DFT results

Compound & Space group & Case & Functional & Remark & Result \\
\hline
monoclinic HfO$_2$ & No. 14 & N$_\text{O}$-Sc$_\text{Hf}$, charge -1, spin 1/2, on the O site with 4 Hf at a mean 2.20 Å, about C1 symmetry, nucleus: Hf with 6 O at 2.03 to 2.29 Å and 1 N at 2.13 Å, 2.13 Å from the atom with the most spin & PBEsol on HSE06 geometries & this charge is never the stable one; the isotropic part lacks core polarization & isotropic ¹⁷⁷Hf hyperfine coupling a -13.6 MHz; axial ¹⁷⁷Hf hyperfine coupling b (A∥ = a + 2b) 0.85 MHz \\
4H-SiC & P63mc & C on Si's site next to Si on C's site, 4H polytype, charge +1, Cs symmetry, atom: the defect's C, with 3 C and 1 Si as neighbours & r2SCAN & - & on-site force constant (stiffest axis, with all other atoms held) 33.9 eV/Å²; on-site force constant (middle axis, with all other atoms held) 18.3 eV/Å²; on-site force constant (softest axis, with all other atoms held) 15.1 eV/Å² \\